First-principles data

Cs2Ga2AsPO (space group Cm) was studied in OFR2, where its ΔE_mix vs. C2/m Cs2Ga2As2O and C2/m Cs2Ga2P2O equals 2.838 meV/atom.